Calculated properties

the gas-phase reaction TiCl4 + NH3 → TiCl3(NH2) + HCl was studied in transition-state theory on ωB97M(2)//PBE0-D3(BJ) (remark: not checked against measurements; the barrier from the reactants' complex may be much higher), where its common logarithm of the pseudo-unimolecular rate constant in s⁻¹ at 200 °C with the co-reactant at 100 Pa equals -6.5, its common logarithm of the pseudo-unimolecular rate constant in s⁻¹ at 300 °C with the co-reactant at 100 Pa equals -4.8 and its common logarithm of the pseudo-unimolecular rate constant in s⁻¹ at 400 °C with the co-reactant at 100 Pa equals -3.5.